Simulation summary

| Compound | Space group | System | Theory | Remark | Result |
|---|---|---|---|---|---|
| gaseous AlMe(SMe) | - | name: (methanethiolato)(methyl)aluminium | ωB97M-V//ωB97X-D3(BJ) | not checked against measurements | IE_v 7.18 eV; adiabatic ionisation potential (AIP) 6.36 eV; VEA 1.05 eV; electron affinity (adiabatic) 1.47 eV; anion VDE 1.74 eV |
| vacant Ge site in a free-standing single puckered layer of GeSe | - | - | HSE06 hybrid DFT | the carrier is lower when delocalised; one charge is never the lowest in HSE06 (negative U); such values missed their lab check | transition level ε(+1/0) measured from the VBM -0.49 eV; transition level ε(+1/0) measured down from the CBM 2.40 eV; ε(+1/0) − E_vac -5.60 eV |
| coincidence interface of RuAl(110) with Si-terminated 3C-SiC(111) | - | 13:20 coincidence cell, rotation angle 16.1°, SiC strained by 0.8% and -1.3% | RPBE | not checked against measurements; an idealized interface | energy per unit area to cleave the RuAl just behind its interfacial layer 3.53 J/m^2 |
| bare Ru(0001) | - | trichloro(cyclopentadienyl)hafnium adsorbed on a full inhibitor layer of (dimethylamino)trimethylsilane (bound by SiMe3(NMe2) → SiC5H14N* + ½ H2; 1.9 per nm²), less one molecule per cell,, 1.57 nm² cell | transition-state theory on rev-vdW-DF2//r2SCAN+rVV10 | not checked against measurements; with estimated vibrations | Arrhenius activation energy of molecular desorption at 250 °C 2.33 eV; decadic logarithm of the molecular desorption rate constant in s⁻¹ at 150 °C -8.7; decadic logarithm of the molecular desorption rate constant in s⁻¹ at 250 °C -3.4; decadic logarithm of the molecular desorption rate constant in s⁻¹ at 350 °C 0.2 |
| TiO2 in the amorphous state | - | one He atom, TS geometry at one supercell's bottleneck, ringed by 4 Ti and 4 O atoms and centred 1.87 Å from the nearest atom of the empty host, with a closest He–O contact of 2.00 Å | r2SCAN+rVV10 | a learned potential made the glass | q_Bader(He) -0.04 e; maximum displacement d_max of any glass atom 0.19 Å; strain energy stored in the glass 0.21 eV |
| Ge dangling bond backed by two Si and one Ge near the interface of SiO2 on relaxed Si0.25Ge0.75(001) | - | 1.4 Å into the Si0.25Ge0.75 from interface 1, total charge +1, reaction: Ge-H + H on an anion → bare Ge + H2 | r2SCAN + transition-state theory with a kT/h prefactor | one path at one site in one model; the same calculation in HSE06 missed its lab check | log10 of the ZPE-corrected reverse rate constant in s⁻¹ at 125 °C 7.7; log10 of the ZPE-corrected reverse rate constant in s⁻¹ at 400 °C 10.1 |
| EDA-assisted Si–Si hydrolysis step in aqueous silicon etching (cluster model SiH2(SiH3)-SiH3) | - | extra explicit waters: 3, etchant: 1 M, mechanism: associative | r2SCAN-D4/SMD//B3LYP-D4 | this method missed its lab check | ΔG of the reactant complex vs. separated reactants (25 °C) 25.1 kJ/mol; free energy of TS1 (Si–O formation with H transfer) relative to the isolated reactants at 25 °C 67.6 kJ/mol; Gibbs free energy of the first intermediate (adduct) relative to the separated reactants at 25 °C 60.0 kJ/mol; ΔG(TS2, Si–Si cleavage) vs. separated reactants at 25 °C 75.4 kJ/mol; Gibbs free energy of the second intermediate (bond cleaved, new group on the central atom) relative to the separated reactants at 25 °C 59.2 kJ/mol; ΔG(INT3) vs. separated reactants (bond broken, new group on the center, 25 °C) 56.8 kJ/mol |
| zinc-blende cadmium sulfide | F-43m, cubic | Cl-for-S substitution (Cl_S), dopant-favourable growth limit, (Δμ_Cl, Δμ_S) = (-2.06, -1.61) eV with respect to the elements | r2SCAN with HSE06 band edges + a hydrogenic model with r2SCAN's band mass | not checked against measurements | charge-state 0 formation energy (EF at the VB maximum) 0.62 eV |
| amorphous mixed oxide of indium, gallium and zinc in the atomic proportions 3:1:1 | - | O atom (bonded to 4 In; 2.85 Å from the defect) at an O vacancy holding one H (charge +1; as H on metal; the missing O was bonded to 3 In; nearest metals In at 2.0 Å, In at 2.1 Å, In at 2.2 Å, In at 3.2 Å and Ga at 3.6 Å) | r2SCAN meta-GGA | such values missed their lab check; a learned potential made the glass | ¹⁷O quadrupole coupling constant (C_Q) 2.18 MHz; electric-field-gradient (EFG) asymmetry η 0.59 |
| tetragonal Hf2Pd | I4/mmm, tetragonal | - | PBEsol + Boltzmann transport with electron-phonon scattering | the same calculation in r2SCAN missed its lab check | electrical resistivity due to phonon scattering at 295 K, current along a 14.8 μΩ·cm; ρph along the c axis at 295 K 16.7 μΩ·cm; phonon-limited electrical resistivity at 295 K from the direction-averaged conductivity 15.4 μΩ·cm; λ_mfp at 295 K, from ρλ/ρe-ph 7.80 nm |
| bixbyite In2O3 | Ia-3 | vacancy of O, charge +1, spin 1/2, about C1 symmetry, nucleus: In with 5 O at 2.07 to 2.20 Å, 3.56 Å from the atom with the most spin | DD-PBE0 on HSE06 geometries | probably depends on the cell's size; the isotropic part lacks core polarization | A_iso(¹¹⁵In) 497 MHz; b(¹¹⁵In) (A∥ = a + 2b) 6.77 MHz |
| NH3 adsorbed on Ir(211) | - | surface cell area 1.09 nm² | RPBE//rev-vdW-DF2 | - | coverage-averaged adsorption energy at 0.9/nm², per adsorbate, negative when stable -0.95 eV; coverage-averaged adsorption energy at 3.7/nm², per adsorbate, negative when stable -0.62 eV; coverage-averaged adsorption energy at 5.5/nm², per adsorbate, negative when stable -0.43 eV; coverage-averaged adsorption energy at 7.3/nm², per adsorbate, negative when stable -0.19 eV |
| amorphous In-Zn oxide (In:Zn = 5:1) | - | O atom (bonded to 2 In and 1 Zn; to 3 In and 1 Zn without the defect; 3.85 Å from the defect) at an O vacancy holding two H (charge 0; as two H on metals; the missing O was bonded to 4 In and 1 Zn; nearest metals Zn at 1.7 Å, In at 2.4 Å, In at 2.6 Å, In at 2.7 Å and In at 2.7 Å) | r2SCAN meta-GGA | such values missed their lab check; a learned potential made the glass | ¹⁷O quadrupole coupling constant (C_Q) 4.46 MHz; electric-field-gradient (EFG) asymmetry η 0.53 |
| amorphous mixed oxide of indium, gallium and zinc in the atomic proportions 1:2:1 | - | Ga atom (neighbours O at 1.87, 1.90, 1.91, 2.01 and 2.02 Å; nearest metal Ga at 2.87 Å; 5.08 Å from the defect) at an O vacancy (charge +1; the missing O was bonded to 1 In, 2 Ga and 1 Zn; nearest metals Ga at 1.8 Å, Zn at 2.3 Å, Ga at 2.4 Å, In at 2.5 Å and Ga at 3.6 Å) | r2SCAN meta-GGA | a learned potential made the glass; this form is never the stable one in HSE06 | l = 0 component of the spin population in the atom's PAW augmentation sphere 0.003 electrons; atomic p spin population (PAW sphere) 0.002 electrons; d spin density integrated over the atom's PAW sphere 0.001 electrons |
| O2 interstitial in amorphous In-Ga oxide with a cation ratio of In:Ga = 1:2 | - | at the edge of a void, where it stays an S = 1 O2 molecule at net charge 0, neither O attached to a metal atom | DD-PBE0 | a learned potential made the glass; not checked against measurements, and a related check on crystals missed; one site in one model | transition level ε(0/-1) measured down from the CBM 1.57 eV |
| CH3NCH2(ads) → CH3NCH(ads) + H(ads) on Al3Sc(111) with mixed Al/Sc termination | - | - | r2SCAN+rVV10//rev-vdW-DF2 | not checked against measurements | ΔE_rxn (species adsorbed separately) 0.10 eV |